When a vacancy of Hf next to a vacancy of O in HfO2 in Pca21 (charge -1, spin 1/2, on the O site with 3 Hf at a mean 2.10 Å, about C1 symmetry, nucleus: O with 3 Hf at 2.09 to 2.10 Å, 2.71 Å from the atom with the most spin) is calculated with PBEsol on HSE06 geometries (remark: this charge is never the stable one; the electron may be partly the host's own), the isotropic ¹⁷O hyperfine coupling a is -4.38 MHz, the axial ¹⁷O hyperfine coupling b (A∥ = a + 2b) is -4.78 MHz, the quadrupole coupling eQVzz/h of ¹⁷O is 1.24 MHz and the net spin on the atom (in its Voronoi cell) is 0.029 electrons.